First-principles data

HSE06 predicts that a sheet of Sn2AsBr [Pmn21] (1 layer) has a calculated smallest direct gap of 1.385 eV.
PET-OMAD-S (machine-learned potential) predicts that the neutral copper interstitial in ordered In₁.₅Ga₀.₅O₃ [R3] (40-atom cell, from the pure elements) has a formation energy of 2.82 eV.
PBE gives TeSe₂ [P4₃2₁2] a calculated widest gap near the Fermi level of 0.514 eV and a calculated gap between filled and empty levels of 0.514 eV.
r2SCAN gives Pt6CoPdSi8 [Pm] a density of states within about 0.4 eV of the Fermi level of 0.243 states/eV per atom and an energy of mixing from Pt3PdSi4 and Pt3CoSi4 in the P21/m structure of 3.032 meV/atom.
r2SCAN predicts that anatase TiO₂ [I4₁/amd] has an elastic constant C44 of 50.34 GPa, a Poisson's ratio (Hill average) of 0.359, a longitudinal speed of sound in a polycrystal of 8.527 km/s, a transverse speed of sound in a polycrystal of 3.997 km/s and an elastic Debye temperature of 595.2 K. When TiO2 (P42/mnm) is measured, the Poisson's ratio is 0.28 (296 K, purity 99.6%, sample density 4.01 g/cm3). When TiO2 (phase not stated) is measured, the Debye temperature is 760 K (calorimetric, low-temperature limit). When TiO2 (rutile, P42/mnm) is measured, the longitudinal speed of sound is 9.253 km/s (single crystal, 298 K, Hill average from single-crystal constants, ultrasonic pulse) and the transverse speed of sound is 5.137 km/s (single crystal, 298 K, Hill average from single-crystal constants, ultrasonic pulse).
LDA gives Pb substituting for Ga (6-fold site) in InGaSb2 [Cm] (1 in 8) (remark: doubtful: it includes the strain energy of another functional's geometry) a substitution energy of 0.10 eV.
PBE+D3(BJ) gives Hf₃SnSe₂S₆ [C2/m] a volume of 22.8 Å³ per atom.
PBE+D3(BJ) predicts that a neutral S-on-Se antisite in NbMoS2Se2 [P-6m2] (24-atom cell) (remark: doubtful) has a density of states within about 0.4 eV of the Fermi level of 0.412 states/eV per atom.
PBE predicts that 3C-GaP has a lattice constant a of 5.506 Å, a density of 4.007 g/cm³, a mean distance to the nearest neighbour of 2.384 Å and a shortest distance between two atoms of 2.384 Å. When GaP (F-43m) is measured, a = 5.45 Å (300 K) and the density is 4.13 g/cm³ (theoretical density).
r2SCAN predicts that KH₂PO₃Te [Cm] has a lattice constant a of 6.695 Å, a lattice constant b of 6.445 Å and a lattice constant c of 6.441 Å.
SevenNet-l3i5 (machine-learned potential) predicts that a 2D slab of CuSnO₂ [P4mm] (1 layer) (remark: doubtful: it includes the strain energy of another functional's geometry) has a formation energy of -0.83 eV per atom.
PBE predicts that a LiNiOS(112̄0) slab [R3m] (4.6 Å film) has a density of states within about 0.2 eV of the Fermi level of 0.689 states/eV per atom.
PBE+D3 gives MgCd3O4 [Pm-3m] (remark: doubtful) a density of states within about 0.4 eV of the Fermi level of 0.030 states/eV per atom.
PET-MAD-S 1.6 (machine-learned potential) gives InAl2N3 [Cm] a volume of 11.9 Å³ per atom.
PBE gives ordered In₀.₅Ga₀.₂₅Al₀.₂₅P [Pm] an electron effective mass of 0.13 electron masses.
rev-vdW-DF2 predicts that a bromine atom occupying a tellurium lattice site (6-fold site) in GeBi₂Te₄ [R3̄m] (1 in 16) has a substitution energy of -0.34 eV.